When a (100) film of Al2SrTe4 (roughly 12 angstroms thick, using the ordered phase's crystallographic axes, outermost tellurium atoms replaced by sulfur) is calculated with r2SCAN, the conduction band minimum below the vacuum level is 3.11 eV.

We ran HSE06 on the (100) Pb2AgClBr4 surface (C2/m, #12) (5.9 Å thin film) and found that its conduction band minimum below the vacuum level is 3.44 eV.